* TaCo₂Ni [P4/mmm, no. 123], neutral nickel antisite on the tantalum site, 32-atom host supercell: r²SCAN mean outward relaxation of the nearest neighbours around the defect -0.037 Å, largest displacement magnitude among host-lattice atoms 0.042 Å
* RuPN [Pmn2₁, no. 31]: GGA-PBEsol volume 11.3 Å³ per atom